First-principles data

In4SbP3 (Cm) / r2SCAN meta-GGA / highest zone-centre vibration of the computed cell 311.5 cm⁻¹ / energy of mixing from InSb and InP in the P63mc structure 46.35 meV/atom
BaSrY4O8 (F-43m) / HSE06 hybrid DFT / highest zone-centre vibration of the computed cell 573.5 cm⁻¹ / energy of mixing from BaY2O4 and SrY2O4 in the Fd-3m structure 2.851 meV/atom
KNaO6At2 (R3) / PBEsol0 / highest zone-centre vibration of the computed cell 764.7 cm⁻¹ / energy of mixing from KO3At and NaO3At in the R3c structure 11.46 meV/atom
Hg2Te2Se3S (Cm) / HSE06+D3 / highest zone-centre vibration of the computed cell 320.6 cm⁻¹
Ca3In2As4 (C2/m) / HSE06 hybrid DFT / highest zone-centre vibration of the computed cell 231.9 cm⁻¹
rock-salt InN (Fm-3m) / r2SCAN meta-GGA / highest zone-centre vibration of the computed cell 500.2 cm⁻¹
Co2HfGa (P4/mmm) / MACE-MPA-0 (machine-learned potential) / highest zone-centre vibration of the computed cell 187.9 cm⁻¹
BaCaScTaO6 (F-43m) / r2SCAN meta-GGA / highest zone-centre vibration of the computed cell 860.6 cm⁻¹
CsRb2K3TeS2Se3 (P1) / HSE06 hybrid DFT / highest zone-centre vibration of the computed cell 375.4 cm⁻¹ / energy of mixing from Rb3K3TeS2Se3 and Cs3K3TeS2Se3 in the R3 structure 1.618 meV/atom
B3PN2 (Cmcm) / r2SCAN+rVV10 / highest zone-centre vibration of the computed cell 1221 cm⁻¹
Al2GaAsP2 (I-4m2) / GFN1-xTB (tight binding) / highest zone-centre vibration of the computed cell 400.1 cm⁻¹
NaPtPO4 (I4/mcm) / r2SCAN meta-GGA / highest zone-centre vibration of the computed cell 1074 cm⁻¹
NaCl-type InP / DFT (PBEsol) / highest zone-centre vibration of the computed cell 268.0 cm⁻¹
Li3SbSeS3 (Cm) / HSE06 hybrid DFT / highest zone-centre vibration of the computed cell 376.1 cm⁻¹ / energy of mixing from Li3SbS4 and Li3SbSe4 in the I-42m structure 1.917 meV/atom
GaAlTeSSe (P1) / DFT (PBEsol) / highest zone-centre vibration of the computed cell 465.7 cm⁻¹ / energy of mixing from GaAlS2Se and GaAlTe2Se in the Cm structure 9.709 meV/atom
Ba2La2Cu2S4TeSe (Amm2) / PET-MAD-S 1.6 (machine-learned potential) / highest zone-centre vibration of the computed cell 274.2 cm⁻¹
Mg2CdHgSSe3 (Amm2) / HSE06 hybrid DFT / highest zone-centre vibration of the computed cell 321.4 cm⁻¹ / energy of mixing from Cd3HgSSe3 and Mg3HgSSe3 in the Amm2 structure -1.899 meV/atom
Hf3SnO8 (I-42m) / DFT (PBEsol) / highest zone-centre vibration of the computed cell 701.1 cm⁻¹
RhB (I4/mmm) / PET-OMat-S (machine-learned potential) / highest zone-centre vibration of the computed cell 745.8 cm⁻¹
LiCuInAlTeS3 (P1) / HSE06 hybrid DFT / highest zone-centre vibration of the computed cell 422.2 cm⁻¹ / energy of mixing from LiCuInAlTe4 and LiCuInAlS4 in the I-4 structure 29.55 meV/atom
Pb2Sn2Se2STe (Cm) / r2SCAN meta-GGA / highest zone-centre vibration of the computed cell 175.3 cm⁻¹ / energy of mixing from Pb2Sn2S3Te and Pb2Sn2Se3Te in the Cm structure 3.214 meV/atom
Ga4SbAs3 (Cm) / MACE-MPA-0 (machine-learned potential) / highest zone-centre vibration of the computed cell 235.2 cm⁻¹ / energy of mixing from GaAs and GaSb in the P63mc structure 24.04 meV/atom
Na2Ag3F4Br (Cm) / PET-MAD-S 1.6 (machine-learned potential) / highest zone-centre vibration of the computed cell 361.3 cm⁻¹
ZnGaSnBi2Sb (Imm2) / PET-OMat-S (machine-learned potential) / highest zone-centre vibration of the computed cell 184.0 cm⁻¹ / energy of mixing from ZnGaSnSb3 and ZnGaSnBi3 in the Imm2 structure -2.755 meV/atom